First-principles data

| compound | symmetry | theory | remark | result |
|---|---|---|---|---|
| BiCl2LaO2 | P4mm, #99 | GGA-PBEsol | - | E_f -2.28 eV per atom |
| Al2Ir3Mg2 | I4/mmm, #139 | r²SCAN | - | V/N 14.8 Å^3/atom |
| F7K3Si | P4/mbm, #127 | r²SCAN+rVV10 | - | computed band gap 7.22 eV |
| Al2B2Na2O7 | C2, #5 | r²SCAN | without LO-TO splitting | highest optical phonon frequency at Γ 1291 cm-1 |
| Cs2GeSe4 | C2/m | DD-r²SCANH with spin-orbit coupling | - | smallest vertical gap relative to the band gap Eg, both from DD-r2SCANH 0.09 eV |
| NbPY | Pnma, #62 | r²SCAN | - | hyperbolic bandwidth 0.00 eV; CIELAB chroma 4; CIE 1976 lightness (L*) 75; red–green coordinate a* 1; yellowness (b*) 4; lowest plasma energy Ep over electric-field directions 2.07 eV |
| MgAl | P4/mmm | r²SCAN | - | ⟨ε2^inter⟩ (λ = 800–2500 nm) 18.3; spectrally averaged (700–1350 nm) volume-normalised absorption of a small nanosphere in water 2.8 μm² per μm³; spectrally averaged (400–700 nm) volume-normalised absorption of a small nanosphere in water 4.6 μm² per μm³ |
| Sr2Hf(CN2)4 | Pmna | GGA-PBEsol | - | total magnetic moment per atom 0.00 μB/atom |